Simulation summary

We ran r2SCAN shifted to the HSE06 gap on the rubidium yttrium mercury fluoride RbYHg2F8 in C2/m and found that its direct absorption onset at α = 1 μm⁻¹ is 5.03 eV, its theoretical absorption onset energy minus bandgap is 0.58 eV, its direct absorption onset at α = 10 μm⁻¹ is 5.67 eV, its direct absorption coefficient at 589 nm is 0.00 per μm and its ideal PCE at 0.5 μm absorber thickness (direct transitions only) is 0.0 %.